{"formula": "amorphous-phase InGaZnO₄", "case": "O atom (bonded to 1 In, 1 Ga and 1 Zn; 3.06 Å from the defect) at an O vacancy holding two H (charge 0; as two H on metals; the missing O was bonded to 3 In and 1 Zn; nearest metals In at 2.1 Å, In at 2.3 Å, Zn at 2.3 Å, In at 2.4 Å and Zn at 2.9 Å)", "xc": "HSE06 on r2SCAN geometries", "remark": "such values missed their lab check; a learned potential made the glass; includes a lasting rearrangement of the glass", "¹⁷O NMR quadrupolar coupling parameter C_Q [MHz]": -3.79}